Computed values

[r2SCAN+rVV10] Zn2AsI (space group #33): incompressibility = 42 GPa
[r²SCAN] V2O (space group #136): incompressibility = 167 GPa
[r2SCAN+U] Zn2Ni3O8 (space group #166): incompressibility = 156 GPa
[r²SCAN] Ba3Gd4O9 (space group #155): incompressibility = 106 GPa